Computed values

Compound; System; Functional; Remark; Highest harmonic wavenumber of the defect with the host atoms frozen [1/cm]; Bader charge q_Bader of that F [e]
substitutional F at the O site in amorphous InGaZnO₄ quenched at 3 K/ps; charge -1, as a fluoride ion, with two electrons trapped near it, with F bonded to Ga at 2.10 Å, Zn at 2.14 Å, In at 2.17 Å; r2SCAN; "a learned potential made the glass; in a larger cell the conduction band may take its electrons"; 378; -0.80